DFT results

Crystal & Space group & System & Method & Average outward movement of the atoms coordinating the defect site [Å] & Largest host-atom relaxation distance [Å] \\
\hline
orthorhombic MgZnO$_2$ & #65 & neutral zinc vacancy defect (Vac$_{Zn}$) (site 2 of 2), 24-atom host supercell & r²SCAN & 0.125 & 0.153 \\